{"compound": "surface reaction RuH(PF3)_ads → Ru(PF3)_ads + H_ads on single-crystal Ru(0001)", "method": "RPBE//rev-vdW-DF2", "remark": "this method puts whole depositions too far uphill; a bond is so stretched that an adsorbate may be little more than its pieces; a ligand is bound by another atom than usual", "ΔE of reaction with adsorbates at infinite separation [eV]": -0.15}
{"compound": "reaction tmm* → CH2C(CH)CH2* + H* on Mo(111)", "system": "tmm: trimethylenemethane", "method": "rev-vdW-DF2", "remark": "not checked against measurements", "ΔE of reaction with adsorbates at infinite separation [eV]": 0.00}